crystal	space group	case	theory	calculated band gap E_g [eV]
(010) Ge1 O8 Ti2 Zr1 surface	Cmm2, orthorhombic	9.9 Å film	BEEF-vdW	1.19